First-principles data

## SiO2 on Si3N4, Si atom (bonded to 2 O at 1.60 to 1.62 Å and 2 N at 1.67 to 1.80 Å; bonded to the added O; 0.8 Å into the amorphous Si3N4 from the interface) at a Si dangling bond (backed by two N and one O) with added O (charge -1; 0.1 Å into the amorphous Si3N4 from the interface) in a stack
HSE06 ΔSCF results
remark: atoms' shifts narrowly missed their lab check; one small model of the interface; a lower structure may be missing; the frozen core made Si's shifts 12% too large in test molecules
Si 2p core-level shift with respect to the mean binding energy in the interior of a-Si$_3$N$_4$ without the defect: 0.18 eV

## ZrO2/SiO2 on Si(001), Si atom (bonded to 1 O at 1.70 Å and 2 Si at 2.42 to 2.43 Å; 0.0 Å from the defect's centre; 0.1 Å into the Si from the Si/SiO2 interface at the channel's lower face) at a Si dangling bond (backed by two Si and one O) (charge -1; 0.1 Å into the Si from the Si/SiO2 interface at the channel's lower face) in a stack
PBEsol ΔSCF on HSE06 geometries results
remark: atoms' shifts narrowly missed their lab check; one small model of the interface; the frozen core made Si's shifts 12% too large in test molecules
Si 2p XPS chemical shift from the mean binding energy inside the defect-free silicon: -0.41 eV
Si 2p initial-state shift with respect to the average binding energy in the interior of the silicon without the defect: -0.70 eV
final-state contribution to the Si 2p core-level shift relative to the mean line inside defect-free Si: 0.29 eV